Formula, Space group, System, Functional, Remark, Result
amorphous In-Zn oxide (In:Zn = 2:1), -, "O atom (bonded to 3 In and 1 Zn at 1.97 to 2.33 Å), defect-free, quenched sample 7", r²SCAN, such values missed their lab check; a learned potential made the glass, ¹⁷O quadrupole coupling constant (C_Q) 1.02 MHz; EFG asymmetry parameter η 0.72
orthorhombic RhSi, #62, "freestanding (001) thin film (t = 1.91 nm), 24 atomic layers, both faces Si-terminated and cut 0.93 Å above the next Rh layer", PBEsol on rescaled r2SCAN geometries, -, Fermi-level DOS per atom 0.289 states/(eV atom)